DFT results

Q: What does rev-vdW-DF2 give for the band of the bend of OH bonded to Hf and Ti (one mode per cell) at the reacting site after the step Hf-O-H* + TiCl4 → Hf-O-TiCl3* + HCl (earlier: HfCl4 binds at O-H and loses Cl as HCl, then H2O replaces the grafted group's Cl with OH, releasing HCl (three times)) on hydroxylated α-cristobalite SiO₂(101) (single silanols, 4.9 OH/nm²) (1.6 nm² surface cell) (remark: not checked against measurements; the product may have lower forms)?
A: The per-cell infrared absorption intensity for light polarized normal to the surface is 91 km/mol.